{"compound": "HfNb6AlC4", "space_group": "P-6m2", "system": "neutral Hf antisite on the Nb site (site 2 of 3), 48-site supercell", "method": "GGA-PBEsol", "density of electronic states g(E) within roughly 0.4 eV on either side of the Fermi level [states/eV per atom]": 0.462}
{"compound": "LaAu6Si2", "space_group": "P4/mmm", "system": "Ge dopant on a Si site, 1 out of 8", "method": "HSE06", "density of electronic states g(E) within roughly 0.4 eV on either side of the Fermi level [states/eV per atom]": 0.294}
{"compound": "Pt4SSe5Te2", "space_group": "P3m1", "method": "HSE03", "density of electronic states g(E) within roughly 0.4 eV on either side of the Fermi level [states/eV per atom]": 0.243}
{"compound": "TaSe2", "space_group": "Cmce", "method": "HSEsol+SOC", "density of electronic states g(E) within roughly 0.4 eV on either side of the Fermi level [states/eV per atom]": 0.490}
{"compound": "Ba2Ag", "space_group": "P31m", "method": "HSE06", "density of electronic states g(E) within roughly 0.4 eV on either side of the Fermi level [states/eV per atom]": 0.980}
{"compound": "Nb3Zn", "space_group": "Pm-3n", "system": "neutral Zn antisite on the Nb site, 32-site supercell", "method": "r²SCAN", "density of electronic states g(E) within roughly 0.4 eV on either side of the Fermi level [states/eV per atom]": 1.050}
{"compound": "YbNi2P2", "space_group": "Fmmm", "method": "LDA", "density of electronic states g(E) within roughly 0.4 eV on either side of the Fermi level [states/eV per atom]": 0.502}
{"compound": "SrCoGa5", "space_group": "P4/mmm", "system": "Ge dopant on a Ga site (12-fold site), 1 out of 20", "method": "HSEsol", "density of electronic states g(E) within roughly 0.4 eV on either side of the Fermi level [states/eV per atom]": 0.283}